Computed values

hexagonal La<sub>2</sub>O<sub>3</sub>, zirconium-on-lanthanum substitution complexed with a missing oxygen atom (Zr<sub>La</sub>–v<sub>O</sub>), charge +2, spin 1/2, on the O site with 4 La at a mean 2.39 Å, about C3v symmetry, nucleus: Zr with 6 O at 2.14 to 2.18 Å, part of the defect, 4.04 Å from the atom with the most spin by DD-PBE0 on HSE06 geometries => net spin within the atom's Voronoi cell 0.052 electrons
F adatom on bare InAs(110) by transition-state theory on rev-vdW-DF2 (remark: the same calculation in r2SCAN+rVV10 missed its lab check on barriers; the prefactor is assumed, and may be tenfold off) => Γ<sub>hop</sub> per path in the easiest direction at 25 °C 1.3e+09 s⁻¹, Γ<sub>hop</sub> per path in the easiest direction at 100 °C 9.1e+09 s⁻¹, Γ<sub>hop</sub> per path in the easiest direction at 250 °C 8.9e+10 s⁻¹, Γ<sub>hop</sub> per path in the easiest direction at 400 °C 3.3e+11 s⁻¹
Co at the Σ5 CSL twist boundary on the (001) plane of fcc Cu, sitting substitutionally on Cu positions, solute excess counted as 1.56 solute atoms per nm² by LDA + Landauer transport (remark: the same calculation in r2SCAN missed its lab check on pure metals' clean boundaries; the functionals differ widely on the added resistance; what a magnetic solute adds depends strongly on the functional; may not be converged) => spin-up specific resistance 0.328 fΩ m², spin-down areal resistance 0.802 fΩ m²
In-Ga-Zn oxide (amorphous, 1:3:2 metal atomic ratio), O atom (bonded to 2 In and 1 Ga; 2.73 Å from the defect) at an O vacancy (charge 0; the missing O was bonded to 2 In and 1 Ga; nearest metals In at 1.3 Å, In at 1.8 Å, Ga at 2.9 Å, Zn at 3.3 Å and Zn at 3.5 Å) by LAK on r2SCAN geometries (remark: such values missed their lab check; a learned potential made the glass) => C_Q(¹⁷O) 2.60 MHz
the aqueous cleavage of the Si-C bond of SiF3-CH2OH (a cluster model of a low-k film, as made or after a plasma) by OH⁻, 3 further explicit waters, etchant at 1 mol/L, associative path by ωB97M-V/SMD//B3LYP-D4 (remark: this method missed its lab check) => Gibbs free energy of activation ΔG‡ at 25 °C for the greatest climb from the reactants or any previously reached minimum 138.8 kJ/mol, log10 of the reaction rate per bond in 1/s from the Eyring equation at 25 °C with 1 M etchant -11.5, Eyring log(k<sub>2</sub>/M⁻¹ s⁻¹) per bond at 25 °C and infinite dilution 1.7
dissociation of adsorbed RuF₅ into adsorbed RuF₄ and adsorbed F on the Al-terminated (100) surface of RuAl precovered with 11.2 F per nm², simulation cell of 1.07 nm² in the surface plane by harmonic transition-state theory on rev-vdW-DF2 (remark: this method missed its lab check on clean surfaces' barriers; the surface itself rearranges; the layer rearranges into a higher form than its reference, and a lower one may exist; any barrier to entering the layer is left out) => log10 of the unblocked reaction probability per gas-surface encounter at 300 °C (no blocking by the layer) 0.0
F at an asymmetric GB (Σ75, 52.2°, (3 -4 0)/(2 -11 10)) in NiAl (CsCl prototype), lowest arrangement found, 3.25 solute atoms per nm² by r²SCAN (remark: not checked against measurements; the solute changed the boundary's structure; counted from an added atom in the bulk, though it's lower there on a host's site; a lower structure may exist) => segregation energy from an interstitial site in bulk NiAl (negative if bound) (mean per solute atom) -3.49 eV
O interstitial near the amorphous Al<sub>2</sub>O<sub>3</sub>/amorphous In<sub>3</sub>GaZn<sub>2</sub>O<sub>8</sub> interface, 2.2 Å inside amorphous Al<sub>2</sub>O<sub>3</sub> from interface 1, 1×Al + 1×In + 1×O bonding in charge state +2, 2×Al + 1×In in charge state -2 by HSE06 (remark: one site in one model; not converged with the cell's size; this method missed its lab check) => effective correlation energy U for defect charge q = 0 0.84 eV
Zn<sub>2</sub>SnO<sub>4</sub> (P<sub>4122</sub>) with a 6.25% Ta fraction on the Sn sublattice (7.7×10²⁰ cm⁻³), periodic dopants in the neutral charge state, lattice vectors of the r2SCAN-relaxed undoped host, spin-orbit effects omitted by TASK on r2SCAN geometries (remark: not checked against measurements) => ΔE<sub>VBM</sub> (doped minus undoped, host cores aligned) -0.032 eV, VBM spectral weight 96 %, Ta contribution to the valence band maximum 0.0 %, host-core-aligned shift of the conduction band minimum (CBM) with doping 0.019 eV, unfolded spectral weight of the conduction band minimum 98 %, projection of the CBM state onto Ta 0.5 %
α-cristobalite SiO<sub>2</sub>(101) surface with 4.9 single silanol groups per nm², O atom (in C7H9MgO3; bonded to C and O; one of 2 alike) of the adsorbed product of the step O-Mg(EtCp)* + O3 → O-Mg(EtCpO3)* (earlier: Mg(EtCp)2 binds at O-H and loses EtCp as EtCpH), 0.61 nm⁻² coverage by HSE06 ΔSCF on r2SCAN+rVV10 geometries (remark: its lab check passed, but had no case like this; the product may have lower forms; less sure, as electrons probably drifted into a level that the hole pulls down) => E<sub>B</sub>(O 1s) (adsorbate-free surface E<sub>vac</sub> = 0, calibrated to one experimental line) 538.19 eV, E<sub>B</sub>(O 1s) − E<sub>B</sub>(substrate O 1s) 0.24 eV
In-Ga-Zn oxide (amorphous, 1:4:1 metal atomic ratio), Ga atom (bonded to 5 O; to 4 O without the defect; 1.63 Å from the defect) at an O vacancy (charge +2; the missing O was bonded to 2 Ga and 1 Zn; nearest metals Ga at 1.6 Å, Ga at 2.4 Å, Zn at 2.7 Å, Ga at 3.0 Å and Ga at 3.5 Å) by r²SCAN (remark: not checked against measurements; a learned potential made the glass; includes a lasting rearrangement of the glass; without the cell's charged background, about 0.2 eV higher per unit of positive charge; with the core hole its sign may differ) => initial-state ΔBE(Ga 1s) vs. the Ga mean in the defect-free film 0.64 eV, defect-induced initial-state shift in the Ga 1s binding energy of the same atom 0.78 eV
bare (111)-oriented platinum surface, Si atom (in SiH; bonded to H, and to 3 Pt of the surface) of reacted SiH4 (split into SiH (on Pt) and 3 × H (on Pt)), 0.94 nm⁻² coverage by r2SCAN ΔSCF on r2SCAN+rVV10 geometries (remark: not checked against measurements; other products may be lower) => Si 2p3/2 BE shift from Si with 4 bonded H neighbors in SiH<sub>4</sub> vapor (WF of the adsorbate-free surface added) -1.64 eV, silicon 2p3/2 chemical shift (initial-state part, relative to silicon bonded to 4 H in SiH<sub>4</sub> vapour, after adding the work function of the surface without adsorbates) 2.27 eV, final-state (FS) term of the Si 2p3/2 CLS (ref. Si bound to 4 H in SiH<sub>4</sub> gas, adsorbate-free surface WF added) -3.91 eV
transition state for the gas-phase protolysis reaction MoI<sub>4</sub> + N<sub>2</sub>H<sub>4</sub> → Mo(NH<sub>2</sub>NH)I<sub>3</sub> + HI, triplet pathway by ωB97X-D3(BJ) => absolute value of the imaginary frequency 700 cm^-1, sum of Hirshfeld charges on the atoms of the first reactant -0.25 e, integrated spin density on the atoms of reactant 1 1.95
Re2 cluster adsorbed on monolayer MoSe<sub>2</sub>, most stable isomer lying flat on the surface by r2SCAN+rVV10 (remark: the flat form isn't level) => r<sub>min</sub>(Re-Re) within the cluster 2.14 Å, d<sub>min</sub>(Se_surf) 2.42 Å, net Bader charge of the cluster 0.55 e, total Hirshfeld spin moment of the cluster 0.5 Bohr magnetons, cluster–support adhesion energy, E<sub>adh</sub> (gas-phase cluster fixed in the adsorbed geometry as reference, positive for binding) 1.90 eV
In-Ga-Zn oxide (amorphous, 1:1:4 metal atomic ratio), Zn atom (bonded to 4 O; 3.00 Å from the defect) at an O vacancy (charge 0; the missing O was bonded to 3 Zn; nearest metals Zn at 1.6 Å, Zn at 1.7 Å, Zn at 2.1 Å, Zn at 3.0 Å and Zn at 3.0 Å) by r²SCAN (remark: such values missed their lab check; a learned potential made the glass) => ⁶⁷Zn quadrupole coupling constant (C_Q) 17.5 MHz, quadrupole asymmetry parameter η 0.44
Cl at the Σ3 (112)[1-10] symmetric tilt grain boundary in bcc W, one solute atom per 0.74 nm² by r²SCAN (remark: not checked against measurements) => FS segregation energy with the solute staying at the site exposed by cleavage, substitutional site in bulk W as zero (negative = bound) -6.76 eV
cleavage of SiCl<sub>4</sub>* into SiCl<sub>3</sub>* + Cl* on a CoSi<sub>2</sub>(111) slab terminated by Si and pre-covered by 0.7 iPr-dad per nm², 1.49 nm² cell, iPr-dad: 1,4-diisopropyl-1,4-diazabutadiene by harmonic transition-state theory on rev-vdW-DF2 (remark: this method missed its lab check on clean surfaces' barriers; may be too fast, as any rise to the separated fragments isn't counted) => log10 k<sub>fwd</sub> (s⁻¹) at 200 °C 2.6, log10 k<sub>fwd</sub> (s⁻¹) at 300 °C 4.3, log10 k<sub>fwd</sub> (s⁻¹) at 400 °C 5.5, log10 of the unblocked reaction probability per gas-surface encounter at 300 °C (no blocking by the layer) -7.2
HfB<sub>2</sub> in P6/mmm, No. 191, vacancy-assisted sodium migration, Hf sublattice, paired with V_Hf, rich limits at the elemental references or the onset of spontaneous vacancy formation, other compounds not considered by RPBE on r2SCAN geometries (remark: the same calculation in r2SCAN missed its lab check; may not be converged with the cell's size; diffusion in real samples may be far faster) => activation energy of diffusion with equilibrium vacancies, Hf-rich 10.08 eV, activation energy of diffusion with equilibrium vacancies, B-rich 7.14 eV
amorphous InGaO_x (In/Ga = 3/1), O atom (neighbours In at 2.10 Å (which has 5 O), In at 2.18 Å (5 O), In at 2.35 Å (5 O), In at 2.38 Å (5 O); 2.6 Å from the defect) at an O vacancy holding two H (charge 0; as two H on metals; the missing O was bonded to 4 In; nearest metals In at 2.2 Å, In at 2.2 Å, In at 2.2 Å, In at 2.4 Å and In at 3.7 Å) by LAK ΔSCF on r2SCAN geometries (remark: not checked against measurements; a learned potential made the glass) => O 1s binding energy relative to the average for oxygen in the defect-free film -0.08 eV
wurtzite-type AlN with magnesium substituted on 8.33% and hafnium on 8.33% of the cation sites, (0001) film with ε<sub>xx</sub> = ε<sub>yy</sub> = -3% in the film plane, one Al<sub>40</sub>Mg<sub>4</sub>Hf<sub>4</sub>N<sub>48</sub> SQS supercell, all dipoles reversed together via the layered hexagonal structure by r2SCAN+rVV10 => mean displacement of the anion sublattice relative to the cation sublattice 1.265 Å, average effective charge carried by an anion during switching -2.91 e
a (110) superlattice of perovskite SrTiO3 and SrHfO3, 1 and 3 cation planes in turn, stress-free, space group P21, pseudocubic axes a ≤ b by PBEsol on r2SCAN+rVV10 geometries (remark: not checked against measurements) => mean Sr Born charge Z* parallel to a 2.52 e, mean Born charge of strontium in the b direction 2.53 e, ⟨Z*<sub>cc</sub>⟩ of Sr 2.50 e, mean Ti Born charge Z* parallel to a 5.85 e, mean Born charge of titanium in the b direction 5.82 e, ⟨Z*<sub>cc</sub>⟩ of Ti 5.29 e
wurtzite AlN in P63mc, Ti on Al's site next to interstitial H, charge -2, spin 1, about Cs symmetry, nucleus: Al with 4 N at 1.83 to 1.91 Å, 3.23 Å from the atom with the most spin, mean of 2 alike by HSE06 (remark: the isotropic part lacks core polarization) => aluminum-27 A-tensor principal value closest to zero 4.77 MHz, ²⁷Al principal hyperfine constant A<sub>ii</sub> (middle in magnitude) 5.08 MHz, largest-magnitude principal component of A(²⁷Al) 6.49 MHz
interstitial H near the interface of amorphous SiO2 on β-Ga2O3(-201), 5.9 Å into the amorphous SiO2 from interface 2, bonded to 1 O at charge +1, bonded to 1 Si at charge -1 by TASK (remark: one site in one model; includes a wider rearrangement of the stack; not converged with the cell's size; its depth differs with its charge; the same calculation in HSE06 missed its lab check) => (+1/-1) trap energy level above the β-Ga<sub>2</sub>O<sub>3</sub> valence band (E<sub>T</sub> − E<sub>V</sub>) 2.63 eV
hydroxyl-terminated α-Al<sub>2</sub>O<sub>3</sub>(0001) at a bridging OH coverage of 15.3 nm⁻², I atom (bonded to In; accepting 2 H bonds from O; one of 3 alike) of intact adsorbed InI3, 0.73 nm⁻² coverage by r2SCAN ΔSCF on r2SCAN+rVV10 geometries (remark: its lab check passed, but had no case like this) => E<sub>B</sub>(I 3d5/2) (adsorbate-free surface E<sub>vac</sub> = 0, calibrated to one experimental line) 623.25 eV